[HSE06 on r2SCAN geometries] melt-quenched amorphous InGaZnO4 (quench rate 3 K/ps), O atom (bonded to 3 In at 2.06 to 2.10 Å), pristine, quenched model 7 (remark: such values missed their lab check; a learned potential made the glass): quadrupole coupling C_Q of ¹⁷O = 4.96 MHz